DFT results

[r2SCAN] FeCa2LiN2 (#136): principal EFG component Vzz at the Li site = -0.65 ×10²¹ V/m², EFG asymmetry parameter η at the Li site = 0.19, Li NQCC (absolute value) = 0.628 MHz, highest nuclear quadrupole resonance frequency of lithium = 0.316 MHz, principal EFG component Vzz at the Ca site = -2.04 ×10²¹ V/m², EFG asymmetry parameter η at the Ca site = 0.00
[r2SCAN] AgCu3Pd12 (#123): CIELAB lightness L* = 85, CIE 1976 a* coordinate = 1, yellowness (b*) = 2, C* = 2
[r2SCAN] TiPd5Ge (P4/mmm): product of resistivity and electron mean free path along the least favourable axis = 33.5 ×10⁻¹⁶ Ω m²
[r2SCAN] Hf2InBa3O9 (#164): bare plasma frequency ωpl = 1.45 eV, Fermi velocity vF (rms) = 1.54 ×10⁵ m/s, ρ0λ product = 38.4 ×10⁻¹⁶ Ω m², lowest plasma frequency ωp = 1.33 eV, maximum plasma frequency = 1.50 eV, best-axis ρλ = 36.3 ×10⁻¹⁶ Ω m²
[r2SCAN] ScTaCo2Bi2 (Pmn21): n(Bi 6s) per atom summed over filled states = 1.6, bismuth 6s band centre (filled states only, valence band top at zero) = -11.65 eV, n(Bi 6p) per atom summed over filled states = 3.7, bismuth 6p band centre (filled states only, valence band top at zero) = -3.55 eV
[r2SCAN] GaAu5Pd6 (#71): principal EFG component Vzz at the Ga site = 1.67 ×10²¹ V/m², EFG asymmetry parameter η at the Ga site = 0.25, Ga NQCC (absolute value) = 6.92 MHz, highest nuclear quadrupole resonance frequency of gallium = 3.50 MHz
[HSE06] MgMn2Fe2P4O16 (#1): calculated Eg^dir = 0.94 eV
[r2SCAN] Zr5Sn2Ge2 (Cmce): product of resistivity and electron mean free path along the least favourable axis = 39.3 ×10⁻¹⁶ Ω m²
[r2SCAN] NbScO4 (#15): C11 = 294 GPa, C12 = 105 GPa, C13 = 211 GPa, C22 = 237 GPa, C23 = 64.6 GPa, C33 = 280 GPa
[r2SCAN] SnInAu (#131): Re(ε) at 633 nm = -21, imaginary part of the dielectric function at 633 nm = 28
[r2SCAN shifted to the HSE06 gap] Y(SeO3)F (P21/c): long-wavelength refractive index = 1.84, electronic dielectric constant = 3.39, 589 nm refractive index = 1.87, long-wavelength refractive-index anisotropy = 0.155, birefringence (λ = 589 nm) = 0.164, Abbe's number = 44
[r2SCAN] In2CuBaGe (#107): spectral reflectance R(λ) at 450 nm = 59 %, spectral reflectance R(λ) at 550 nm = 57 %, spectral reflectance R(λ) at 633 nm = 55 %, spectral reflectance R(λ) at 650 nm = 55 %
[r2SCAN + spin-orbit coupling] C11H13N5O4S (#2): valence-band spin-splitting energy = 0.00 meV, linear spin-splitting coefficient for holes = 0.00 eV Å, spin-orbit-induced spin splitting in the conduction band = 0.00 meV, coefficient α of the linear-in-k spin splitting in the conduction band = 0.00 eV Å
[r2SCAN] Al3PdZr3Ge2 (#189): average volume per atom = 17.5 Å^3/atom
[r2SCAN] Gd2VO8P (#119): shortest P–O distance = 1.55 angstrom, shortest V–O distance = 1.70 angstrom, shortest Gd–O distance = 2.30 angstrom
[r2SCAN+U+rVV10 shifted to the HSE06 gap] MnO2 (#166): no(589 nm) = 2.80, index of refraction along c at a wavelength of 589 nm = 2.22; vs lab value: MnO2 (phase not stated): refractive index = 2.25 (at 589 nm)
[r2SCAN] BiRhLa (#189): mean imaginary part of the interband dielectric function from 800 to 2500 nm = 22
[r2SCAN] Zn2Ni3 (#166): average volume per atom = 11.4 Å^3/atom
[r2SCAN] Ni2PtSi (I4/mcm): average Bader volume of Ni = 10.5 Å^3, average Bader volume of Pt = 17.5 Å^3, average Bader volume of Si = 9.3 Å^3
[r2SCAN] YIrZn (P-62m): product of resistivity and electron mean free path along the least favourable axis = 20.6 ×10⁻¹⁶ Ω m²
[r2SCAN+rVV10] BeHgTe2 (#122): C11 = 75.9 GPa, C12 = 41.6 GPa, C13 = 40.5 GPa, C33 = 68.4 GPa, C44 = 32.1 GPa, C66 = 34.8 GPa
[r2SCAN] EuSrCl2F2 (#99): principal EFG component Vzz at the Sr site = 0.71 ×10²¹ V/m², EFG asymmetry parameter η at the Sr site = 0.00, Sr NQCC (absolute value) = 5.26 MHz, highest nuclear quadrupole resonance frequency of strontium = 0.877 MHz, principal EFG component Vzz at the Eu site = 1.03 ×10²¹ V/m², EFG asymmetry parameter η at the Eu site = 0.00
[r2SCAN] NpCuKS3 (#63): Cu NQCC (absolute value) = 3.91 MHz, highest nuclear quadrupole resonance frequency of copper = 1.98 MHz
[r2SCAN] Cd2K3Cl2F5 (#139): VB1–VB2 splitting = 0.23 eV